DFT results

Compound; Space group; Functional; Result
Sr2Mn2SnO8; C2/m; r2SCAN+U; maximum integrated spin magnetization within an atomic sphere 2.63 μB
Li2V3Si3O10; C2/c, no. 15; r2SCAN+U; "energy above the ground-state hull 47 meV per atom; density 3.50 g cm⁻³"
PbHfBr6; C2/m; r2SCAN+rVV10; enthalpy of formation -1.34 eV atom⁻¹
BiGaTe3; P21/m; r2SCAN+rVV10; "avg. Bader vol. (Bi) 28.9 Å³; avg. Bader vol. (Ga) 18.0 Å³; avg. Bader vol. (Te) 44.9 Å³"
Li4Cu3Cr3Te2O16; P1, no. 1; r2SCAN+U; "shortest Li–O distance 1.80 Å; shortest Cr–O distance 1.84 Å; shortest Cu–O distance 1.89 Å; shortest Te–O distance 1.90 Å"
U2SnN2; I4/mmm, no. 139; r²SCAN; volume per atom 19.3 Å³/atom
KSrFeBr5; C2/c, no. 15; HSE; theoretical energy band gap 3.63 eV
wurtzite-stannite Cu2HgGeS4; Pmn2_1, no. 31; r2SCAN shifted to the HSE06 gap; "theoretical onset–gap separation (E_onset − E_gap) 0.04 eV; direct absorption edge (α = 10 μm⁻¹) 2.43 eV; α_dir(589 nm) 6.7 per μm; η_max of an ideal 0.5 μm thick solar cell (direct transitions only) 31.7 %"
Li2AgSb; F-43m; r²SCAN; bulk elastic modulus 50 GPa
KAgGaF6; C2, no. 5; r²SCAN; enthalpy of formation -2.42 eV atom⁻¹
Ra2H2S; P-3m1, no. 164; r2SCAN+rVV10; "main component V_zz of the EFG tensor at Ra -2.78 ×10²¹ V/m²; asymmetry parameter η of the Ra EFG tensor 0.00; main component V_zz of the EFG tensor at H 0.00 ×10²¹ V/m²; main component V_zz of the EFG tensor at S 0.104 ×10²¹ V/m²; asymmetry parameter η of the S EFG tensor 0.00; unsigned quadrupole coupling constant (QCC) of S 0.175 MHz"
Sr2ZrTiO6; I4/m, no. 87; r²SCAN; CBM effective mass 0.86 m₀